First-principles data

| formula | space group | system | theory | vacancy-induced change in total magnetic moment [Bohr magnetons] |
|---|---|---|---|---|
| orthorhombic LaGaO3 | Pnma | neutral O vacancy | DFT (r2SCAN) | 0.00 |
| ScHf₆N | C2/c | neutral Va_Sc defect | DFT-PBEsol | 0.00 |